Calculated properties

SiC [P63mc], single Shockley stacking fault (3,1) on (0001), 4H polytype, Zhdanov numbers counted towards the Si face / LDA on r²SCAN geometries / fault-induced potential step ΔV (electron potential energy), crossing towards the cation face: -0.001 eV